{"compound": "MgAgIn2", "space_group": "I4/mmm", "method": "DFT (r2SCAN)", "average Mg Bader charge [e]": 1.53, "average Ag Bader charge [e]": -0.79, "average In Bader charge [e]": -0.37}
{"compound": "orthorhombic Cr2C", "space_group": "Pbcn", "method": "DFT (r2SCAN)", "average Cr Bader charge [e]": 0.87, "average C Bader charge [e]": -1.74}
{"compound": "Dy3Zn11", "space_group": "Immm", "method": "DFT (r2SCAN)", "average Dy Bader charge [e]": 1.51, "average Zn Bader charge [e]": -0.41}
{"compound": "Mn3Co3Ga2", "space_group": "Pmmm", "method": "DFT (r2SCAN)", "average Mn Bader charge [e]": 0.41, "average Co Bader charge [e]": -0.23, "average Ga Bader charge [e]": -0.27}
{"compound": "Li7Ge2", "space_group": "Cmmm", "method": "DFT (r2SCAN)", "average Li Bader charge [e]": 0.84, "average Ge Bader charge [e]": -2.93}
{"compound": "triclinic CaV4O4(PO4)4", "space_group": "P-1", "method": "r2SCAN+U", "average Ca Bader charge [e]": 1.58, "average V Bader charge [e]": 2.36, "average P Bader charge [e]": 3.89, "average O Bader charge [e]": -1.33}
{"compound": "orthorhombic Ca2Ni2Au", "space_group": "Immm", "method": "DFT (r2SCAN)", "average Ca Bader charge [e]": 1.33, "average Ni Bader charge [e]": -0.69, "average Au Bader charge [e]": -1.27}
{"compound": "tetragonal TiCoAl2", "space_group": "P4/mmm", "method": "DFT (r2SCAN)", "average Ti Bader charge [e]": 0.76, "average Co Bader charge [e]": -2.42, "average Al Bader charge [e]": 0.83}
{"compound": "orthorhombic Sc6Co5Rh", "space_group": "Cmmm", "method": "DFT (r2SCAN)", "average Sc Bader charge [e]": 1.45, "average Co Bader charge [e]": -1.37, "average Rh Bader charge [e]": -1.87}
{"compound": "tetragonal RhPd3Pt2", "space_group": "P4/mmm", "method": "DFT (r2SCAN)", "average Rh Bader charge [e]": 0.10, "average Pd Bader charge [e]": 0.07, "average Pt Bader charge [e]": -0.15}
{"compound": "monoclinic TlGaS2", "space_group": "C2/c", "method": "r2SCAN+rVV10", "average Tl Bader charge [e]": 0.66, "average Ga Bader charge [e]": 1.30, "average S Bader charge [e]": -0.98}
{"compound": "triclinic V2Si4O11", "space_group": "P-1", "method": "r2SCAN+U", "average V Bader charge [e]": 1.99, "average Si Bader charge [e]": 3.34, "average O Bader charge [e]": -1.58}
{"compound": "monoclinic Na2HgMnCl6", "space_group": "P21/c", "method": "r2SCAN+U", "average Na Bader charge [e]": 0.90, "average Hg Bader charge [e]": 0.97, "average Mn Bader charge [e]": 1.47, "average Cl Bader charge [e]": -0.70}
{"compound": "Cu3V2O8", "space_group": "P21/c", "method": "DFT (r2SCAN)", "average Cu Bader charge [e]": 1.28, "average V Bader charge [e]": 2.26, "average O Bader charge [e]": -1.04}
{"compound": "orthorhombic Ag2HgSiO4", "space_group": "Fmm2", "method": "DFT (r2SCAN)", "average Ag Bader charge [e]": 0.64, "average Hg Bader charge [e]": 1.04, "average Si Bader charge [e]": 3.29, "average O Bader charge [e]": -1.41}
{"compound": "orthorhombic LaGdNi4In2", "space_group": "Pmm2", "method": "DFT (r2SCAN)", "average La Bader charge [e]": 1.29, "average Gd Bader charge [e]": 1.45, "average Ni Bader charge [e]": -0.49, "average In Bader charge [e]": -0.38}